DFT results

TM predicts that a neutral mercury self-interstitial in BeCdHg$_6$Se$_8$ [P-42m, No. 111] (32-site supercell, all Δμ = 0 relative to the elemental phases) (remark: doubtful: it includes the strain energy of another functional's geometry) has a formation enthalpy of 1.4 eV.
vdW-DF-cx predicts that iron substituting for iridium (5-fold site) in Ir$_5$Ge$_7$ [I4mm, No. 107] (site fraction 1/15) (remark: doubtful: it includes the strain energy of another functional's geometry) has a substitution energy E$_{sub}$ of 0.4 eV.